According to r2SCAN, ordered Mg0.75Hg0.25O in Cmmm has an εs of 19.8. At the r²SCAN and HSE06 level, barium cuprate in Cmcm shows an εs of 22.5. At the r²SCAN+U and HSE06 level, CrP2O8 in C2/c shows an εs of 9.5. At the r2SCAN level, ZnGeN2 in I-42d shows an εs of 10.1. According to r²SCAN and r²SCAN+rVV10, CuInGa4Se8 in P-42m has an εs of 11.1. At the r²SCAN and HSE06 level, InAlIrO6 in P-31c shows an εs of 17.5. According to r²SCAN and r²SCAN+rVV10, Ni2PtS6 in C2/m has an εs of 19.1. According to r2SCAN, stannite Cu2ZnSiS4 in I-42m has an εs of 9.1. At the r2SCAN level, CuAuSe2S2 in P2_1/m shows an εs of 16.2. At the r2SCAN level, Nb3Sb(PO4)6 in R3 shows an εs of 13.5. At the r²SCAN and r²SCAN+rVV10 level, BaSrCa2Te4 in P2/m shows an εs of 11.2. According to r2SCAN, yttrium orthoscandate in Ibca has an εs of 16.1. When YScO3 (amorphous) is measured, the static permittivity is 17 (film). At the r²SCAN+U and HSE06 level, CrVMoO7 in P-1 shows an εs of 8.0. At the r²SCAN and r²SCAN+rVV10 level, CsHg2Br5 in P2_1/m shows an εs of 15.4. At the r²SCAN and HSE06 level, PdSnF6 in R-3 shows an εs of 5.1. According to r2SCAN, AgReO4 in I41/a has an εs of 8.2.